Computed values

formula & symmetry & case & functional & remark & heat of formation [eV/atom] & measured \\
\hline
WSSe & P3m1 & - & PET-OMAD-S+D3(BJ) (machine-learned potential) & - & -0.79 & - \\
SnCuO2 & P4mm & - & DFT (LDA) & - & -0.92 & - \\
NiPtRu2 & P2/m & - & DFT-r2SCAN & doubtful: it includes the strain energy of another functional's geometry & 0.13 & - \\
PtCoFe2 & Pmm2 & - & DFT-PBE & - & -0.12 & - \\
Cd2SnSe3 & I4/mmm & - & DFT-PBE & - & -0.46 & - \\
Mn7NaO7F & P3m1 & - & DFT-PBE & not the ground state & -1.46 & - \\
SnZnCr4C2 & P-6m2 & - & DFT-PBE & doubtful: it includes the strain energy of another functional's geometry & 0.03 & - \\
AlB7P8 & Pmm2 & - & SCAN & doubtful: it includes the strain energy of another functional's geometry & 0.06 & - \\
B3As3N8 & Pm & - & PET-OMat-S (machine-learned potential) & - & 0.14 & - \\
SnZrPbBaO6 & Pmmm & - & DFT-PBE & doubtful: it includes the strain energy of another functional's geometry & -2.27 & - \\
ZrHfSr2O6 & Pmm2 & - & MACE-MPA-0 (machine-learned potential) & - & -3.44 & - \\
Fe3YBaO7 & Cmm2 & - & PBE+U & - & -2.41 & - \\
IrMgP2 & R3m & - & revPBE & doubtful: it includes the strain energy of another functional's geometry & -0.13 & - \\
NiAs-type CrTe & P63/mmc & - & SevenNet-l3i5 (machine-learned potential) & - & -0.09 & - \\
ZrSi7C8 & P3m1 & - & DFT-r2SCAN & - & -0.26 & - \\
ZnHgCdTe3 & Imm2 & - & revPBE & - & -0.38 & - \\
Nd3Eu2Ge3C & P6_3/mcm & - & PBE+U & - & -0.48 & - \\
NbTa2N3 & P-3m1 & - & PET-OMat-S (machine-learned potential) & - & -0.96 & - \\
ZnCd2MgO4 & P3m1 & - & DFT-PBEsol & - & -1.51 & - \\
WTaSe2Te2 & P3m1 & - & SevenNet-0 (machine-learned potential) & doubtful: it includes the strain energy of another functional's geometry & -0.48 & - \\
SnZnO2 & P4mm & - & DFT (LDA) & doubtful: it includes the strain energy of another functional's geometry & -1.33 & - \\
Pt2AgTi & P4/mmm & - & LAK & - & -0.47 & - \\
SbAlPAs & Pmm2 & - & DFT-PBEsol & - & -0.05 & - \\
Sn3Cu12Sb & Pmm2 & - & DFT-PBEsol & - & 0.01 & - \\
Mn2PdAgAs2 & P-4m2 & - & SevenNet-l3i5 (machine-learned potential) & not the ground state & -0.08 & - \\
BiZn2Br & R3m & - & DFT (LDA) & - & -0.03 & - \\
Zr2MoSnTe8 & P2/m & - & MACE-MPA-0 (machine-learned potential) & doubtful: it relaxed to a cell whose proportions differ from the given one's by over 8% & -0.49 & - \\
W2NbTa & C2/m & C2/m-ordered, unlike-pair fraction 67% & SCAN & doubtful: it includes the strain energy of another functional's geometry & -0.04 & - \\
MoW3 & R-3m & - & DFT-PBE & doubtful: it includes the strain energy of another functional's geometry & 0.01 & - \\
Al8Cu2PtRu & C222 & - & DFT-PBEsol & doubtful: it includes the strain energy of another functional's geometry & -0.37 & - \\
InNaS2 & Pna2_1 & - & SevenNet-l3i5 (machine-learned potential) & - & -0.88 & - \\
Ta2O5 & I4/mmm & - & revPBE & doubtful: it includes the strain energy of another functional's geometry & -2.58 & Ta2O5 (phase not stated): formation enthalpy = -489 kcal/mol (298 K) \\